Calculated properties

Within HISS, an H-occupied O vacancy in amorphous In-W oxide with In:W = 5:1 (avg. over sites) (remark: a learned potential made the glass; not checked against measurements) is found to have a reaction energy per H of filling the vacancy from H2 gas (negative if favourable) (charge 0 when empty and +1 when filled, Fermi level at the conduction band minimum) of -0.17 eV.